With LDA (VWN), we obtain for Zr3TiN4 [No. 123] ((001) biaxial strain, ε∥ = +1.5%, ε⊥ = 0) a N(E) within ~0.2 eV of EF of 0.390 states/eV per atom. With LDA, we obtain for Be3MnCoZn3 [No. 115] (+4.5% shear, axes [110] and [001]) a N(E) within ~0.2 eV of EF of 0.494 states/eV per atom, a spin polarization P close to the Fermi level of 12.38 %, a largest atomic spin magnetic moment of 1.598 Bohr magnetons, an elastic strain energy of 6.893 meV/atom and a shear stress of 4.847 GPa. With LDA, we obtain for N2OBr [R-3m] a N(E) within ~0.2 eV of EF of 0.537 states/eV per atom. Calculations on PbSnAs2 [No. 160] with MS2 yield a N(E) within ~0.2 eV of EF of 0.443 states/eV per atom. When W (Im-3m) is measured, the shear modulus is 150 GPa (soft), the Young's modulus is 407 GPa (bcc, 293 K), the C11 is 501 GPa (bcc) and the C12 is 204.37 GPa (cubic, single crystal, 297 K). Calculations on W [No. 229] with optB86b-vdW yield a N(E) within ~0.2 eV of EF of 0.462 states/eV per atom, a Fermi velocity averaged over the Fermi surface of 8.248 10⁵ m/s, a Hill shear modulus of 151.2 GPa, an aggregate Young's modulus Y (VRH) of 392.2 GPa, a C11 of 543.8 GPa and a C12 of 211.4 GPa. Calculations on Ni2AgSn [No. 225] with PBEsol yield a N(E) within ~0.2 eV of EF of 0.591 states/eV per atom and a Fermi velocity averaged over the Fermi surface of 5.955 10⁵ m/s. With PBEsol, we obtain for VPd3Ni2SiGe2 [Pm] a N(E) within ~0.2 eV of EF of 0.666 states/eV per atom, a spin polarization P close to the Fermi level of -17.91 % and a largest atomic spin magnetic moment of 1.000 Bohr magnetons. Calculations on a sheet of Pt2STe (+1% uniaxial strain along a shortest lattice vector, other dimensions held) with LDA yield a N(E) within ~0.2 eV of EF of 0.557 states/eV per atom, an elastic strain energy of 0.584 meV/atom and a uniaxial membrane stress (negative in compression) of 0.667 N/m.